DFT results

Task: estimate the rev-vdW-DF2 result for the reaction CpH* → (Cp)* + H* on Mo(110) (remark: this method missed its lab check).
Answer: activation energy from the adsorbed reactant 0.25 eV and transition-state energy relative to the gas-phase reactant -2.27 eV

Q: What does RPBE//rev-vdW-DF2 give for the reaction RuCp2* → Ru(cyclo[CCHCHCHCH])(Cp)* + H* on Ru(0001) precovered with 5.0 O per nm² (1.59 nm² cell) (remark: the reactant is unbound in this method, so this means little)?
A: The activation energy from the adsorbed reactant is 0.60 eV.